Simulation summary

Formula & Space group & System & Functional & Remark & Result & measured \\
\hline
α-ruthenium(III) iodide & R$\bar{3}$ & - & rVV10 & - & formation energy -0.46 eV atom⁻¹ & RuI3 (phase not stated): formation enthalpy -65.7 kJ/mol (298 K) \\
C4H4N8 & P21/c & at 6 GPa & PBEsol+D3(BJ) & doubtful & hole effective mass m$_{h}$* harmonically averaged over directions 2.033 m_0 & - \\